Formula  Symmetry  Functional  Atomic volume [A^3/atom]
Y3AuN  Cmcm  r2SCAN  21.5